Calculations on Mg4ZnSTe2Se2 [P1, No. 1] with SCAN0 yield a calculated band-gap energy of 4.05 eV.
With HSE06+D3(BJ), we obtain for a 2D sheet of GaAlSe3 [C2/m, No. 12] (2-layer slab) a calculated band-gap energy of 2.44 eV.
With HSE06@PBE, we obtain for MgHf2O5 (001) [Cmcm, No. 63] (film thickness 5.2 Å) a calculated band-gap energy of 4.84 eV.
With PBEsol+DMFT, we obtain for LaFe2AlO6 (100) [Imm2, No. 44] (film thickness 5.6 Å) a calculated band-gap energy of 2.88 eV.